Calculations on CaNiAl4 intermetallic (space group Cmcm) with DFT-r2SCAN yield a dip position in the reflection spectrum of 540 nm and a reflectivity at the dip of 57 %.
Calculations on Li4Al3Ge3O12Cl (space group P-43n) with r2SCAN+SOC yield a valence-band spin splitting of 0.00 meV and a SOC-induced conduction-band spin splitting of 0.00 meV.
Calculations on AsSb2Te (space group R-3m) with r2SCAN+rVV10 yield a minimum antimony–arsenic bond distance d_min of 2.91 Å and a minimum antimony–tellurium bond distance d_min of 3.12 Å.
Calculations on Cs2O5Se2 (space group Cm) with r2SCAN+rVV10 yield a formation energy from the elements of -1.39 eV atom⁻¹.
With r2SCAN+SOC, we obtain for RbLiCdS2 (space group C2/m) a valence-band spin splitting of 0.00 meV, a k-linear spin-splitting coefficient of the valence band of 0.00 eV Å, a SOC-induced conduction-band spin splitting of 0.00 meV and a conduction-band spin-splitting coefficient α of 0.00 eV Å.
Calculations on Zr6NiS2 (zirconium nickel sulfide) (space group P-62m) with DFT-r2SCAN yield a Zr 4d partial density of states at the Fermi level per eV per Zr atom of 0.61, a Ni 3d partial density of states at the Fermi level per eV per Ni atom of 0.47 and a S 3p partial density of states at the Fermi level per eV per S atom of 0.054.
Calculations on K3PaTa2O9 (potassium protactinium tantalum oxide) (space group P-3m1) with DFT-r2SCAN yield a formation energy from the elements of -3.06 eV atom⁻¹.
With r2SCAN+rVV10 shifted to the HSE06 gap, we obtain for Gd2GeI2 (space group P-3m1) a zero-frequency electronic refractive index of 3.42, an electronic contribution to the dielectric constant of 11.7, a refractive index n (λ = 589 nm) of 2.55, a birefringence in the long-wavelength limit of 0.860, a birefringence at 589 nm of 1.367 and a direct optical absorption onset E_onset at 1 μm⁻¹ of 0.79 eV.
With DFT-HSE06, we obtain for Rb2NiPd2O6 (rubidium nickel palladium oxide) (space group C2/m) a largest sphere-integrated Ni moment magnitude of 1.71 Bohr magnetons.
With DFT-r2SCAN, we obtain for Pt6SnBi (space group P4/mmm) a plasma frequency ωp of 3.07 eV, a root mean square (RMS) electron velocity on the Fermi surface of 3.85 ×10⁵ m/s, a figure of merit ρ0λ of 21.7 ×10⁻¹⁶ Ω m², a lowest plasma frequency ωp of 2.76 eV, a maximum plasma energy ħω_p of 3.21 eV and a ρλ product along the best axis of 19.1 ×10⁻¹⁶ Ω m².
Calculations on Sr2ZnPdO5 (strontium zinc palladium oxide) (space group Cmc2_1) with DFT-r2SCAN yield an elastic shear modulus of 43.0 GPa, an E-modulus of 110 GPa, a Poisson's ratio σ of 0.28, a ρ_calc of 5.92 g/cc, a bulk modulus −V(∂P/∂V) of 78.5 GPa and an elastic anisotropy (universal index) of 1.5.
With r2SCAN shifted to the HSE06 gap, we obtain for Rb2SrCdF6 (rubidium strontium cadmium fluoride) (space group Fm-3m) a direct optical absorption onset E_onset at 10 μm⁻¹ of 8.34 eV, a direct absorption coefficient at 589 nm of 0.00 per μm and a theoretical maximum power conversion efficiency of a 0.5 μm thick solar cell from direct absorption of 0.0 %.
With r2SCAN+rVV10 shifted to the HSE06 gap, we obtain for Al2GeTe4 (space group I-4) a zero-frequency electronic refractive index of 3.06, an electronic contribution to the dielectric constant of 9.35, a refractive index n (λ = 589 nm) of 3.42, a birefringence in the long-wavelength limit of 0.261, a birefringence at 589 nm of 0.672 and a direct optical absorption onset E_onset at 1 μm⁻¹ of 1.88 eV.
Calculations on tetragonal ErO4P with DFT-r2SCAN yield an Er 5d PDOS per atom integrated over occupied states of 1.2, a DOS-weighted average of E − E_VBM over occupied Er 5d states of -3.45 eV, a P 3p PDOS per atom integrated over occupied states of 1.0, a DOS-weighted average of E − E_VBM over occupied P 3p states of -5.08 eV, an O 2p PDOS per atom integrated over occupied states of 5.0 and a DOS-weighted average of E − E_VBM over occupied O 2p states of -2.64 eV.
With DFT-r2SCAN, we obtain for Sc3IrZn8 (space group R3m) an abs. cross section per particle volume (small sphere in water, 400–700 nm) of 15 μm²/μm³ and an abs. cross section per particle volume (small sphere in water, 700–1350 nm) of 5.2 μm²/μm³.
With r2SCAN+rVV10, we obtain for AsLa8P3Se4 (space group R-3m) an elastic shear modulus of 42.9 GPa, an E-modulus of 108 GPa, a Poisson's ratio σ of 0.26, a ρ_calc of 5.89 g/cc, a bulk modulus −V(∂P/∂V) of 75.9 GPa and an elastic anisotropy (universal index) of 1.4.
With DFT-r2SCAN, we obtain for BaIn8 intermetallic (space group I4/mmm) a plasma frequency ωp of 5.14 eV, a root mean square (RMS) electron velocity on the Fermi surface of 8.58 ×10⁵ m/s, a figure of merit ρ0λ of 17.0 ×10⁻¹⁶ Ω m², a lowest plasma frequency ωp of 4.59 eV, a maximum plasma energy ħω_p of 6.10 eV and a ρλ product along the best axis of 12.6 ×10⁻¹⁶ Ω m².
Calculations on Sr2Ga2Sn3 intermetallic (space group Cmcm) with DFT-r2SCAN yield a Vzz at the Ga nucleus of -3.26 ×10²¹ V/m², a gallium electric field gradient (EFG) asymmetry parameter of 0.51, an unsigned quadrupole coupling constant (QCC) of Ga of 13.5 MHz and a maximum gallium nuclear quadrupole resonance (NQR) frequency of 7.03 MHz.
With DFT-r2SCAN, we obtain for C40 VSi2 (space group P6422) a total magnetic moment per atom of 0.06 μB per atom.
With DFT-r2SCAN, we obtain for La6Ru2RhPt intermetallic (space group R3) an abs. cross section per particle volume (small sphere in water, 400–700 nm) of 14 μm²/μm³ and an abs. cross section per particle volume (small sphere in water, 700–1350 nm) of 5.0 μm²/μm³.
Calculations on LaVN3 (lanthanum vanadium nitride) (space group P1) with DFT-r2SCAN yield an elastic stiffness C24 of 6.0 GPa, an elastic stiffness C25 of 10.3 GPa, an elastic stiffness C26 of -1.3 GPa, an elastic stiffness C34 of 1.4 GPa, an elastic stiffness C35 of 6.8 GPa and an elastic stiffness C36 of 1.9 GPa.
With DFT-r2SCAN, we obtain for BaBrCuO2 (space group Cmcm) a Vzz at the Ba nucleus of -2.61 ×10²¹ V/m², a barium electric field gradient (EFG) asymmetry parameter of 0.50, an unsigned quadrupole coupling constant (QCC) of Ba of 14.9 MHz, a maximum barium nuclear quadrupole resonance (NQR) frequency of 7.75 MHz, a Vzz at the Cu nucleus of -13.5 ×10²¹ V/m² and a copper electric field gradient (EFG) asymmetry parameter of 0.13.
With r2SCAN+rVV10, we obtain for Ba3Y3ScTe8 (barium yttrium scandium telluride) (space group R-3m) an optical reflectivity R at 450 nm of 28 %, an optical reflectivity R at 550 nm of 22 %, an optical reflectivity R at 633 nm of 18 % and an optical reflectivity R at 650 nm of 17 %.
Calculations on Ca2Pt4InSb3 (space group P-4m2) with DFT-r2SCAN yield an imaginary part of the interband dielectric function at 0.5 eV of 44, an imaginary part of the interband dielectric function at 0.75 eV of 33, an imaginary part of the interband dielectric function at 1 eV of 22, an imaginary part of the interband dielectric function at 1.25 eV of 15, an imaginary part of the interband dielectric function at 1.5 eV of 14 and an imaginary part of the interband dielectric function at 2 eV of 11.
Calculations on Na3Np3ZrS8 (sodium neptunium zirconium sulfide) (space group R-3m) with DFT-r2SCAN yield a mh (∥ ab) of 0.75 m_0.
With DFT-r2SCAN, we obtain for Tl-2212 (Ba2CaCu2O8Tl2) a bulk-to-shear modulus ratio of 2.38, a P-wave velocity VP of 4.47 km/s, a transverse elastic wave velocity vt of 2.32 km/s, an average sound speed v_avg of 2.59 km/s, a Debye temperature of 311 K and a minimum lattice thermal conductivity of 0.82 W m⁻¹ K⁻¹. In experiments on it, the Debye temperature is 254 K.
Calculations on C3Hf4P (space group R-3m) with DFT-r2SCAN yield a color coordinate L* of 69, a CIELAB a* of 1, a CIELAB b* of -1 and a chroma in the CIE L*a*b* colour space of 1.
Calculations on KPdPaSe3 (potassium palladium protactinium selenide) (space group Cmcm) with r2SCAN+rVV10 yield a DOS-weighted average of E − E_VBM over occupied Pa 5f states of -1.57 eV, a Se 4p PDOS per atom integrated over occupied states of 4.4 and a DOS-weighted average of E − E_VBM over occupied Se 4p states of -3.18 eV.
With DFT-r2SCAN, we obtain for CrRe2Se4 (chromium rhenium selenide) (space group P1) a Cr-site μ_spin magnitude (incl. SOC) of 1.52 Bohr magnetons.
With DFT-r2SCAN, we obtain for AgAuC4N4 (space group P2/c) a volume per atom of 19.6 Å^3/atom.
Calculations on C16H12Br2CuN8 (space group P-1) with r2SCAN+rVV10 yield a calculated energy band gap of 1.26 eV.
With r2SCAN shifted to the HSE06 gap, we obtain for SnTaNbO6 (tin tantalum niobium oxide) (space group Cm) a zero-frequency electronic refractive index of 2.17, an electronic contribution to the dielectric constant of 4.70, a refractive index n (λ = 589 nm) of 2.25, a birefringence in the long-wavelength limit of 0.187, a birefringence at 589 nm of 0.221 and a V-number of 18.